Calculated properties

At the DFT (LDA) level, a neutral missing As atom ($\mathrm{V_{As}}$) (site 1 of 2) in triclinic La$_6$BiAs$_3$Te$_2$ [P$\bar{1}$] (simulation box of 36 atoms) shows a density of electronic states g(E) within roughly 0.4 eV on either side of the Fermi level of 0.426 states/eV per atom. At the DFT-PBEsol level, Ga4N2AsSb [P-4m2] (remark: doubtful) shows a density of electronic states g(E) within roughly 0.4 eV on either side of the Fermi level of 0.208 states/eV per atom. According to r2SCAN+SOC, hexagonal TiIrGe [P$\bar{6}$m2] has a density of electronic states g(E) within roughly 0.4 eV on either side of the Fermi level of 0.618 states/eV per atom. At the optPBE-vdW level, substitutional Au on the Pt site ($\mathrm{Au_{Pt}}$) in tetragonal RuPtAl$_2$ [P4/mmm] (1 out of 8) shows a density of electronic states g(E) within roughly 0.4 eV on either side of the Fermi level of 0.243 states/eV per atom. According to DFT-r2SCAN, monoclinic ScNi$_8$P$_2$ [C2/m] has a density of electronic states g(E) within roughly 0.4 eV on either side of the Fermi level of 0.785 states/eV per atom. According to DFT-PBEsol, monoclinic Ca$_2$TiVO$_6$ [C2/m] (remark: doubtful: the cell isn't fully relaxed) has a density of electronic states g(E) within roughly 0.4 eV on either side of the Fermi level of 0.319 states/eV per atom, an electron spin polarization in an energy window around E$_F$ of 54.79 % and a highest spin magnetic moment among all atomic sites of 0.612 μB. According to WC, tetragonal HfGaAl$_2$ [I4/mmm] has a density of electronic states g(E) within roughly 0.4 eV on either side of the Fermi level of 0.309 states/eV per atom. According to DFT (LDA), tetragonal Y$_2$Pt$_4$CuGe$_3$ [P$\bar{4}$m2] has a density of electronic states g(E) within roughly 0.4 eV on either side of the Fermi level of 0.546 states/eV per atom. At the WC level, substitutional Si on the As site ($\mathrm{Si_{As}}$) (next to 4 Al) in trigonal GaAl$_3$N$_2$As$_2$ [P3m1] (1 out of 8) shows a density of electronic states g(E) within roughly 0.4 eV on either side of the Fermi level of 0.144 states/eV per atom. According to DFT-PBEsol, a neutral missing Sn atom ($\mathrm{V_{Sn}}$) in tetragonal Ti$_2$NbSn [P4/mmm] (simulation box of 32 atoms) has a density of electronic states g(E) within roughly 0.4 eV on either side of the Fermi level of 0.976 states/eV per atom. According to WC, a neutral missing Al atom ($\mathrm{V_{Al}}$) (6-fold site) in hexagonal Ba$_4$SrGaAl$_5$ [P$\bar{6}$m2] (simulation box of 33 atoms) has a density of electronic states g(E) within roughly 0.4 eV on either side of the Fermi level of 0.675 states/eV per atom. According to r2SCAN-L, tetragonal CaMgAg$_5$ [I$\bar{4}$m2] has a density of electronic states g(E) within roughly 0.4 eV on either side of the Fermi level of 0.361 states/eV per atom.